DFT results

Task: estimate the r2SCAN with HSE06 band edges result for a substitutional N impurity at the O site in Hf3GeO8 (P-43m) (site 4e at 0.2 0.2 0.2) (remark: further charges may be stable).
Answer: number of unpaired electrons (q = +3) 0.00, number of unpaired electrons (q = +2) 1, number of unpaired electrons (q = +1) 0.00 and number of unpaired electrons (q = -1) 0.00